Computed values

1. vanadium on W's site beside C on S's site in free-standing monolayer 2H-WS2: r2SCAN+rVV10 (remark: a lower bound, as the guest's own compounds aren't counted; not checked against measurements) formation energy when neutral (W-rich, with V from bcc V and C from graphite) 2.34 eV, formation energy when neutral (S-rich, with V from bcc V and C from graphite) 1.07 eV
2. complex of Cr_W and a nearby H adatom in unsupported monolayer 2H-WSe2: r2SCAN+rVV10 (remark: the same atoms are lower as another defect; not checked against measurements) formation energy when neutral (from bcc Cr, H2 gas and bcc W) 1.57 eV
3. S-site CH3 substitutional in a freestanding trigonal-prismatic (2H) MoS2 monolayer: rev-vdW-DF2 (remark: the same atoms are lower as another defect; a lower bound, as the guest's own compounds aren't counted; not checked against measurements) formation energy when neutral (Mo-rich, with C from graphite and H from H2 gas) 1.78 eV, formation energy when neutral (S-rich, with C from graphite and H from H2 gas) 3.11 eV
4. Ag substitutional at the Se site of freestanding single-layer 2H-MoSe2: HSE06 (remark: not checked against measurements) formation energy when neutral (from fcc Ag and solid Se) 3.06 eV